alpha-quartz silicon(IV) oxide, $\mathrm{Ge_{Si}}$-$\mathrm{Ge_{Si}}$ complex, charge -1, spin 1/2, about C1 symmetry, nucleus: O with 1 Si at 1.60 Å and 1 Ge at 1.75 Å, 3.31 Å from the atom with the most spin / r2SCAN on HSE06 geometries (remark: this charge is never the stable one; in a test radical the isotropic part was over 25% off the all-electron value) / ¹⁷O Fermi contact term -45.8 MHz / axial component of the ¹⁷O hyperfine tensor, (A∥ − A$_{iso}$)/2 -2.25 MHz